Calculated properties

When the (100) surface of AuAsTe [C2/m] (11.8 Å film) is calculated with PBEsol, the surface energy is 0.32 J/m². We ran MACE-MPA-0 (machine-learned potential) on the (100) MnWTa₂ surface [Pmma, no. 51] (8.9 Å thick layer) and found that its surface energy is 2.75 J/m². When the (100) Ga₄NAs₂Sb surface [I4̄2m, no. 121] (5.5 Å thick layer) is calculated with r2SCAN, the surface energy is 0.94 J/m². When the (100) Sc₄AsS₃ surface [I4/mmm, no. 139] (10.4 Å thick layer) is calculated with PBEsol, the surface energy is 0.67 J/m². We ran PBEsol on the (101̄0) Pd₃MnMg₂ surface [P3̄m1, no. 164] (7.6 Å thick layer) (remark: not the ground state) and found that its surface energy is 1.57 J/m². When the (100) RbCl₂ surface [I4/mmm, no. 139] (6.7 Å thick layer) is calculated with r2SCAN, the surface energy is 0.33 J/m². We ran PET-OMat-S (machine-learned potential) on the (100) InCu₃ surface [I4/mmm, no. 139] (3.8 Å thick layer) and found that its surface energy is 1.07 J/m². We ran r2SCAN on the (001) surface of Sc2As [P4/nmm] (14.8 Å film) and found that its surface energy is 1.13 J/m². When the (110) Ag₅Ti₂ surface [I4/mmm, no. 139] (8.2 Å thick layer) is calculated with r2SCAN, the surface energy is 1.45 J/m². When the (110) ZnRh₅Fe₄ surface [P4/mmm, no. 123] (8.4 Å thick layer) is calculated with PBEsol, the surface energy is 2.23 J/m². When the (110) Nb₄N₅ surface [I4/m, no. 87] (19.3 Å thick layer) is calculated with WC (remark: doubtful: it includes the strain energy of another functional's geometry), the surface energy is 2.55 J/m². We ran SevenNet-l3i5 (machine-learned potential) on the (110) AlAu₂Zr surface [Fm3̄m, no. 225] (9.3 Å thick layer) and found that its surface energy is 1.01 J/m².